DFT (r2SCAN) gives an O atom (bonded to 3 Ga and 1 Zn; 3.28 Å from the defect) at an O vacancy holding one H (charge +1; as H on metal; the missing O was bonded to 2 In and 1 Zn; nearest metals In at 2.1 Å, In at 2.1 Å, Zn at 2.3 Å, Ga at 2.9 Å and Zn at 3.1 Å) in amorphous InGaZnO₄ (a-InGaZnO₄) (remark: not checked against measurements; a learned potential made the glass; the structure isn't a minimum in HSE06; without the cell's charged background, about 0.2 eV higher per unit of positive charge; with the core hole its sign may differ) an O 1s XPS binding energy shift (initial-state approximation) referenced to the mean of all O sites in the defect-free film of 0.69 eV and a change in the atom's initial-state O 1s binding energy on introducing the defect of 0.08 eV.